Simulation summary

| Formula | Symmetry | Theory | E_form [eV atom⁻¹] |
|---|---|---|---|
| Ni3HfO5 | #11 | r²SCAN+U | -2.07 |
| CrIrSi2 | Pna21 | DFT-r2SCAN | -0.48 |
| Mo5Si2 | Pmmm | DFT-r2SCAN | -0.26 |
| CoZnPF | I4/mmm | r²SCAN+rVV10 | -0.91 |
| Ag3ZnO2 | #157 | DFT-r2SCAN | -0.58 |
| NbPTe3Se | #3 | r²SCAN+rVV10 | -0.37 |
| Nb2VSe9 | #2 | r²SCAN+rVV10 | -0.72 |
| Zn3TeSe2O4 | #4 | r²SCAN+rVV10 | -1.12 |